Calculations on the initial uptake of MoCl5 after the inhibitor (dimethylamino)trimethylsilane (100 Pa; a full layer wherever it stays) on a-Si3N4 (4.3 NH2/nm², 4.3 NH/nm²) vs. a-SiO2 (4.1 OH/nm²) (precursor partial pressure 10 Pa) with transition-state theory on rev-vdW-DF2//r²SCAN+rVV10 (no better than guessing on published processes) (remark: this method missed its lab check on sticking probabilities; first steps on ideal surfaces, not a film's selectivity; one patch of a glass that a learned potential made; the slab has a lower form; this approach missed its lab check on selectivity) yield a log10 of the ratio of the uptake rate on Si3N4 to that on SiO2 at 250 °C of 17.3.